Q: What does r2SCAN+rVV10 give for HfGeS in #129?
A: The magnetic moment is 0.00 μB per atom.

Task: estimate the r2SCAN result for the Ti₂HfN₃ (101̄8) surface in #194.
Answer: surface energy 2.11 J/m²

Task: estimate the HSEsol result for AuBi₆Ag₇Cs₁₄Cl₄₂ in #2.
Answer: calculated band gap 1.06 eV

Q: What does r2SCAN give for B₂O₃ in #1?
A: The density is 1.71 g cm⁻³, the energy relative to the most stable decomposition products is 38 meV/atom and the cohesion energy is 6.69 eV/atom.
Experiment gives B2O3 (amorphous) a density of 1.8 g/cm³ (ambient conditions). Experiment gives B2O3 (phase not stated) a cohesive energy of 3145.7 kJ/mol (298 K, standard enthalpy of atomisation).

Q: What does r2SCAN+rVV10 give for Rh2SnAs in P21?
A: The modulus of rigidity is 26 GPa and the modulus of elasticity is 70 GPa.

Q: What does r2SCAN give for CuTiGe in #189?
A: The magnetic moment is 0.00 μB per atom.

Q: What does PBEsol give for Nb₂FeO₃ in #123?
A: The maximum atomic magnetic moment μ_max is 2.63 μ_B, the magnetization is 0.00 T, the unsigned degree of spin polarisation at E_F is 0.00 % and the energy gain of the FM state over the most stable alternative spin configuration is -16 meV per magnetic atom.

Q: What does r2SCAN give for a H interstitial defect in ZrCr₄N₅ in #87?
A: The binding energy of an extra hydrogen atom to the host lattice is -2.27 eV, the relaxation volume of one H interstitial is 5.5 Å3 and the ΔM_tot of the cell on adding one H atom is 0.26 μ_B.

Task: estimate the r2SCAN result for Cu₃Pd in #139.
Answer: enthalpy of formation -0.09 eV/atom

Task: estimate the r2SCAN+D4 result for HfTe in #129.
Answer: cell volume per atom 25.2 Å^3/atom

Task: estimate the r2SCAN result for Co₂Ta₄N in #227.
Answer: average surface energy γ_avg of the Wulff particle 2.98 J/m², flatness of the Wulff construction 1, elongation of the equilibrium crystal shape 1, equilibrium morphology sphericity 0.98 and nanoparticle formation energy (size 5 nm) -0.281 eV/atom

Q: What does r2SCAN give for RaGeO₃ in #194?
A: The cell volume per atom is 14.9 Å^3/atom.

Q: What does r2SCAN give for the ordered Mg₀.₂₅Zn₀.₇₅O (101̄) surface in #8?
A: The surface energy is 1.22 J/m².

Task: estimate the HSE06 result for chalcopyrite CuGaTe2 in I-42d.
Answer: calculated band gap 1.39 eV
Measurements on CuGaTe2 (I-42d) find a band gap of 1.24 eV (chalcopyrite).

Q: What does r2SCAN give for an isolated Cu solute atom in Ti₈C₂N₅ in #71?
A: The dilute heat of solution of Cu is 3.31 eV, the solution energy of Cu referenced to its chemical potential at saturation is 3.31 eV, the V(cell with one Cu solute) − V(pristine cell) is -0.2 Å3 and the heat of solution at saturation minus that from the element is 0.00 eV.

Q: What does HSE06 give for Ga2SiSe5 in C2221?
A: The calculated band gap is 1.76 eV.

Task: estimate the r2SCAN result for WCaN₂ in #187.
Answer: cell volume per atom 11.2 Å^3/atom

Task: estimate the r2SCAN result for Al₄NiFe₂Mn in #166.
Answer: magnetic moment 0.00 μB per atom

Q: What does RPBE give for the ZnBaLi₄ (101̄0) surface in #187?
A: The RPBE molecular adsorption energy of N₂ is -0.65 eV.

Task: estimate the r2SCAN+rVV10 result for the Sn₄HgSe₄ (100) surface in #12.
Answer: surface energy 0.22 J/m²

Task: estimate the r2SCAN+U result for MnCoO₂ in #33.
Answer: OH adsorption free energy 0.54 eV

Q: What does r2SCAN+rVV10 give for the Ga₂PtNa (170) surface in #63?
A: The surface energy is 0.83 J/m².

Task: estimate the r2SCAN result for Cu₁₅Sb₄BTe₂₀ in #82.
Answer: density 6.20 g cm⁻³, energy relative to the most stable decomposition products 29 meV/atom, cohesion energy 3.07 eV/atom and electronic DOS g(E_F) 0.26 per eV per atom

Task: estimate the HSE06 result for Mo₁₆Mg₈PoO₅₅ in #1.
Answer: cell volume per atom 16.4 Å^3/atom